compound  symmetry  case  theory  remark  net magnetic moment of the defect with charge -3 [μB]
HfO2  Pca21  F on O's site next to Zr on Hf's site  HSE  some electrons of F_O–Zr_Hf(-3) may be the host's own  0